DFT results

crystal & system & functional & remark & frequency below which phonons carry 50% of the heat [THz] & phonon MFP Λ at κ$_{cum}$/κ$_L$ = 50% [nm] \\
\hline
zinc blende silicon carbide & aluminum incorporated on the silicon sublattice ($\mathrm{Al_{Si}}$), charge -1, no free-carrier scattering, 1e20 defects/cm³, 300 K, relaxation-time approximation & PBEsol (partly with r2SCAN force constants) + T-matrix and Boltzmann transport & the same calculation in r2SCAN missed its lab check on dopants that give free carriers; the defect's scattering is probably a little low & 4.8 & 730 \\